Computed values

crystal; space group; functional; result
Y2Ir3PdGe4; P-4m2; DFT (r2SCAN); product of resistivity and electron mean free path along the least favourable axis 57.0 ×10⁻¹⁶ Ω m²
Na2MgZnBi2; Ibam; r2SCAN+rVV10; "m_e*[100] 0.24 m0; electron effective mass along the c axis 0.38 m0; electron effective mass m_e* along the b direction 0.57 m0"